First-principles data

| crystal | system | functional | remark | result |
|---|---|---|---|---|
| the reaction 1/3 [CuI]3(g) + BH3(g) → Cu(s) + BH2I(g) + 1/2 H2(g) | - | rev-vdW-DF2 | this method missed its lab check, putting depositions too far uphill | reaction energy (electronic) -0.60 eV; Δ$_r$G at 200 °C, p$_i$ = 1 bar for every gas -0.66 eV; Δ$_r$G at 300 °C, p$_i$ = 1 bar for every gas -0.67 eV; Δ$_r$G at 400 °C, p$_i$ = 1 bar for every gas -0.68 eV |
| surface reaction SiH$_3$N(C(CH$_3$)(NCH$_3$))(CH$_3$)(ads) → Me-amd(ads) + SiH$_3$(ads) on CoSi$_2$(110) (Co/Si termination) | Me-amd: N,N'-dimethylacetamidinate | rev-vdW-DF2 | it probably has a faster way to split; DFT didn't follow the whole path | r(N···Si) of the scissile bond in the transition structure 1.92 Å; magnitude of the imaginary vibrational wavenumber at the saddle point, slab kept rigid 139 cm⁻¹; net QTAIM charge on the adsorbate in the transition state -0.24 e; zero-point energy correction to the forward activation energy 0.00 eV |
| Cl on N's site beside a vacancy of N in free-standing monolayer h-BN | - | r²SCAN+rVV10 with spin–orbit coupling | such values missed their lab check | (2+/+) charge transition level above the VBM -1.84 eV; (+2/+1) charge transition level relative to the vacuum level -7.88 eV; (+/0) charge transition level above the VBM 0.80 eV; (+1/0) charge transition level relative to the vacuum level -5.24 eV; acceptor ionization energy (0/-) 3.16 eV; (0/-1) charge transition level relative to the vacuum level -2.88 eV |
| regular Al-O bond in the near-interface region of Al$_2$O$_3$ on the (001) surface of Ge | 0.9 Å into the amorphous Al2O3 from interface 1, the upper (001) face of Ge against Al2O3, total charge 0, reaction: Al-O + H2O → Al-OH + H-O | DFT-HSE06 | one path at one site in one model; an end point may not be fully relaxed; the end is hardly a minimum; not checked against measurements | formation energy of the final state from the neutral site and gas-phase H$_2$O 0.35 eV |